DFT results

Q: What does DFT-r2SCAN give for Sn₃Co₂Zr₃ in #189?
A: The volume is 19.0 Å³/atom.